Computed values

HSE predicts that the point defect Hg_Ge in rutile germanium dioxide (charge -1, spin 1/2, about D2h symmetry, nucleus: Ge with 6 O at 1.86 to 1.91 Å, 5.77 Å from the atom with the most spin, mean of 2 alike) (remark: the isotropic part lacks core polarization) has a smallest-magnitude principal value of the ⁷³Ge hyperfine tensor of 0.78 MHz, a germanium-73 hyperfine tensor eigenvalue with the middle absolute value of 0.85 MHz and a principal ⁷³Ge HFCC of greatest magnitude of 0.88 MHz.